Simulation summary

magnesium oxide, N_O–N_O, charge state +3, C_2v symmetry by RPBE at r2SCAN's lattice → N-N bond distance at the defect site 1.207 Å